DFT results

## BiSbSe₃ (R3m, No. 160), two-dimensional (2D) nanosheet, 2 layers
PBE+D3(BJ) results
average distance from each atom to its closest neighbor: 2.862 Å
geometric thickness (center to center of the outermost atoms): 16.43 Å
mean interlayer spacing ⟨d⟩: 9.474 Å

## NbWS₄ (Pm, No. 6)
PBE+D3(BJ) results
DOS within ~0.4 eV of EF: 0.418 states/eV per atom

## trigonal Te, As at a substitutional site, 1 in 27
SevenNet-l3i5+D3(BJ) (machine-learned potential) results
substitution energy: 0.00 eV

## Mo₄SSe₇ (P3m1, No. 156), neutral Se vacancy (site 1 of 7), 36-atom cell, from the pure elements
PET-OMat-S (machine-learned potential) results
remark: doubtful: it includes the strain energy of another functional's geometry
formation enthalpy: 2.78 eV

## beta-Ge₃N₄ (P6₃/m, No. 176)
PBE results
remark: doubtful
enthalpy of formation: 0.01 eV per atom
experimental value: Ge3N4 (phase not stated): formation enthalpy = -68.2 kJ/mol, or -0.101 eV/atom (298 K)

## In2GaAl3N6 (P3m1), C substituting for N (site 4 of 6), 1 in 18
r²SCAN results
net spin magnetization integrated over the cell: 1 μ_B
largest on-site spin moment: 0.399 μ_B

## WRu₃O₈ (P2/m, No. 10), neutral C in an interstitial position, 24-atom cell
PBE results
maximum host-atom displacement Δr_max: 1.092 Å

## MoTe2 (P21/m)
PBE results
DOS within ~0.4 eV of EF: 0.366 states/eV per atom

## FeB-type LaSi (Pnma), (010) surface, 8.0 Å film
PET-MAD-S 1.6 (machine-learned potential) results
surface formation energy: 0.99 J m⁻²

## PtNiGeSi(010) slab (Pmc2₁, No. 26), 17.7 Å film
PET-OMat-S (machine-learned potential) results
surface formation energy: 1.50 J m⁻²

## zinc blende AlAs(110) slab, 8.0 Å film
r²SCAN results
average distance from each atom to its closest neighbor: 2.429 Å
geometric slab thickness excluding atomic radii: 6.476 Å
minimum nearest-neighbour distance: 2.419 Å

## ZnSiSb₂(11-20) slab (R3m, No. 160), 6.4 Å film
PBE results
surface formation energy: 0.34 J m⁻²